Simulation summary

Within r²SCAN, Mg$_2$Pd$_9$Sn intermetallic (space group I4mm) is found to have an optical absorption per unit volume of a small spherical particle in water between 400 and 700 nm of 17 μm²/μm³ and an optical absorption per unit volume of a small spherical particle in water between 700 and 1350 nm of 4.0 μm²/μm³.
Ti$_2$AgAl$_3$ intermetallic (space group R-3m) was studied in r²SCAN, where its optical absorption per unit volume of a small spherical particle in water between 400 and 700 nm equals 18 μm²/μm³ and its optical absorption per unit volume of a small spherical particle in water between 700 and 1350 nm equals 5.4 μm²/μm³.
Sc3CuAg2 (space group P4/mmm) was studied in r²SCAN, where its optical absorption per unit volume of a small spherical particle in water between 400 and 700 nm equals 27 μm²/μm³ and its optical absorption per unit volume of a small spherical particle in water between 700 and 1350 nm equals 9.7 μm²/μm³.
Within r²SCAN, Ca2La6CoRu (space group Fm-3m) is found to have an optical absorption per unit volume of a small spherical particle in water between 400 and 700 nm of 20 μm²/μm³ and an optical absorption per unit volume of a small spherical particle in water between 700 and 1350 nm of 6.6 μm²/μm³.
Within r²SCAN, Zr$_4$Ag$_3$Au intermetallic (space group P4mm) is found to have an optical absorption per unit volume of a small spherical particle in water between 400 and 700 nm of 12 μm²/μm³ and an optical absorption per unit volume of a small spherical particle in water between 700 and 1350 nm of 4.2 μm²/μm³.
Within r²SCAN, strontium gold silicide (Sr$_2$Au$_6$Si$_3$) (space group P-62m) is found to have an optical absorption per unit volume of a small spherical particle in water between 400 and 700 nm of 24 μm²/μm³ and an optical absorption per unit volume of a small spherical particle in water between 700 and 1350 nm of 5.2 μm²/μm³.
Within r²SCAN, Mn$_6$NiPt intermetallic (space group P4/mmm) is found to have an optical absorption per unit volume of a small spherical particle in water between 400 and 700 nm of 11 μm²/μm³ and an optical absorption per unit volume of a small spherical particle in water between 700 and 1350 nm of 4.7 μm²/μm³.
iridium indium sulfide (Ir$_3$In$_2$S$_2$) (space group R-3m) was studied in r²SCAN, where its optical absorption per unit volume of a small spherical particle in water between 400 and 700 nm equals 14 μm²/μm³ and its optical absorption per unit volume of a small spherical particle in water between 700 and 1350 nm equals 2.9 μm²/μm³.